Calculated properties

low quartz (SiO2), Ge_Si-Cu_i complex, charge +2, spin 1/2, about C1 symmetry, nucleus: Cu with 4 O at 1.88 to 2.24 Å, part of the defect and with the most spin
functional: PBEsol on HSE06 geometries
remark: not checked against measurements
quadrupole coupling eQVzz/h of ⁶³Cu: -51.3 MHz

monoclinic HfO2 in P21/c, No. 14, Zr_Hf-N_i complex, charge +2, spin 1/2, about C1 symmetry, nucleus: O with 3 Hf at 2.08 to 2.26 Å and 1 Zr at 2.20 Å, 2.42 Å from the atom with the most spin
functional: HSE06
principal ¹⁷O hyperfine value (smallest in size): -9.16 MHz
principal ¹⁷O hyperfine value (middle in size): -9.17 MHz
principal ¹⁷O hyperfine value (largest in size): -19.8 MHz
core-polarization part of the isotropic ¹⁷O hyperfine coupling: 2.49 MHz